Computed values

r2SCAN run on RbLi2SbBr6 (space group R-3) (remark: without LO-TO splitting) finished: highest optical phonon frequency at Γ = 261 cm-1
PET-OMat-S (machine-learned potential) run on WTa2V3C3 (space group P3m1) (remark: without LO-TO splitting) finished: highest optical phonon frequency at Γ = 651 cm-1
SevenNet-0 (machine-learned potential) run on YScAg4 (space group C2/m), +1.5% biaxial (010) strain at constant perpendicular cell length (remark: without LO-TO splitting) finished: highest optical phonon frequency at Γ = 193 cm-1
PBEsol run on BaMgTe2 (space group R-3m) (remark: without LO-TO splitting) finished: highest optical phonon frequency at Γ = 203 cm-1
PBEsol run on BaPt4In (space group F-43m) (remark: without LO-TO splitting) finished: highest optical phonon frequency at Γ = 204 cm-1
PET-OMat-S (machine-learned potential) run on ordered Sn0.4Si0.4Ge0.2 (space group R3m), uniaxially strained by -0.8% along [0001] (remark: without LO-TO splitting) finished: highest optical phonon frequency at Γ = 380 cm-1
Stillinger-Weber (force field) run on Hg2Zn5S4Se3 (space group R3m) (remark: without LO-TO splitting) finished: highest optical phonon frequency at Γ = 451 cm-1
PBEsol run on BeHg3S4 (space group I-42m), (001) plane strained biaxially by -1% (remark: without LO-TO splitting) finished: highest optical phonon frequency at Γ = 515 cm-1
PBEsol run on Fe2Ni3Au (space group P4/mmm) (remark: without LO-TO splitting) finished: highest optical phonon frequency at Γ = 289 cm-1
SevenNet-0 (machine-learned potential) run on NaRhF6 (space group R-3), (0001) plane strained biaxially by -1.6% (remark: doubtful: it relaxed to a cell whose proportions differ from the given one's by over 8%; without LO-TO splitting) finished: highest optical phonon frequency at Γ = 601 cm-1
PET-OMat-S+D3(BJ) (machine-learned potential) run on In3Al2P2As3 (space group R3m), +1% biaxial strain in the (0001) plane, other dimensions held (remark: without LO-TO splitting) finished: highest optical phonon frequency at Γ = 429 cm-1
PET-MAD-S 1.6 (machine-learned potential) run on LaHS2 (space group P21/m), under uniaxial strain of -3% in the [100] direction, other dimensions fixed (remark: without LO-TO splitting) finished: highest optical phonon frequency at Γ = 2665 cm-1
PBEsol run on Ba2LuFeO6 (space group Fm-3m) (remark: not the ground state; without LO-TO splitting) finished: highest optical phonon frequency at Γ = 711 cm-1
r2SCAN run on Ti6Nb2VZn3 (space group Cmmm), +2.4% biaxial (001) strain at constant perpendicular cell length (remark: without LO-TO splitting) finished: highest optical phonon frequency at Γ = 244 cm-1
r2SCAN run on VFeRhPt (space group Pmmm), under uniaxial strain of +1% in the [001] direction, other dimensions fixed (remark: doubtful; without LO-TO splitting) finished: highest optical phonon frequency at Γ = 215 cm-1
r²SCAN+D3(BJ) run on Ti2Nb2SeS (space group Imma), strained +3.38% in shear between [010] and [001] (remark: without LO-TO splitting) finished: highest optical phonon frequency at Γ = 334 cm-1
PBEsol run on Co2NiSi3P6 (space group C2), (010) plane strained biaxially by -1.2% (remark: without LO-TO splitting) finished: highest optical phonon frequency at Γ = 524 cm-1
r2SCAN run on wurtzite MgTe (space group P63mc), (0001) plane strained biaxially by +1.5% (remark: without LO-TO splitting) finished: highest optical phonon frequency at Γ = 260 cm-1
LDA run on ZnHg3Se2Te2 (space group Cmm2) (remark: without LO-TO splitting) finished: highest optical phonon frequency at Γ = 227 cm-1
PBEsol run on Al7P5As2 (space group R3m) (remark: without LO-TO splitting) finished: highest optical phonon frequency at Γ = 470 cm-1
HSE06+D3(BJ) run on LuSbI6 (space group C2), (001) plane strained biaxially by +1% (remark: without LO-TO splitting) finished: highest optical phonon frequency at Γ = 164 cm-1
HSE06 run on Sc2GeTe (space group P63/mmc) (remark: without LO-TO splitting) finished: highest optical phonon frequency at Γ = 276 cm-1
PBEsol run on B3Al2P2Sb3 (space group R3m) (remark: without LO-TO splitting) finished: highest optical phonon frequency at Γ = 679 cm-1
r2SCAN run on LiIBr2 (space group P63/mmc) (remark: without LO-TO splitting) finished: highest optical phonon frequency at Γ = 257 cm-1